Calculated properties

tetragonal Mo4Ir3Rh (I4/mmm) was studied in LDA (remark: doubtful: it includes the strain energy of another functional's geometry), where its formation energy equals -0.3 eV per atom.
monoclinic HfSn2GeO8 (P2/m) was studied in WC (remark: doubtful: it includes the strain energy of another functional's geometry), where its formation energy equals -2.1 eV per atom.
rhombohedral CsNa2BiBr6 (R3) was studied in GGA-PBEsol, where its formation energy equals -1.4 eV per atom.
Within r²SCAN, rhombohedral Ga2AlB2N5 (R3m) is found to have a formation energy of -0.7 eV per atom.
Within GGA-PBEsol, SrAg2PbCl6 (R-3) is found to have a formation energy of -1.3 eV per atom.
Within r²SCAN, orthorhombic Ti3TaIr2 (Cmmm) is found to have a formation energy of -0.7 eV per atom.
Within GGA-PBEsol, cubic MgSc2In (Fm-3m) is found to have a formation energy of -0.3 eV per atom.
YScGe2 (Amm2) was studied in MS-B86bl, where its formation energy equals -0.9 eV per atom.
Within GGA-PBEsol, orthorhombic K2Pd3Se4 (Fmmm) is found to have a formation energy of -0.7 eV per atom.
ZnAg3 (Pm-3m) was studied in PET-MAD-S 1.6 (machine-learned potential), where its formation energy equals 0.0 eV per atom.
orthorhombic Y2Si2CN6 (Immm) was studied in r²SCAN, where its formation energy equals -0.9 eV per atom.
cubic K6OTe2 (Fm-3m) was studied in r²SCAN, where its formation energy equals -1.2 eV per atom.
Within GGA-PBEsol, tetragonal LaAg2SnGe (I4mm) is found to have a formation energy of -0.5 eV per atom.
Within HSE, rhombohedral Ga5PN3Sb (R3m) is found to have a formation energy of -0.2 eV per atom.
Within GGA-PBEsol, monoclinic Pb3S2I2 (C2/m) is found to have a formation energy of -0.7 eV per atom.
tetragonal HfPtAgCu (I-4m2) was studied in HSE (remark: doubtful: it includes the strain energy of another functional's geometry), where its formation energy equals -0.4 eV per atom.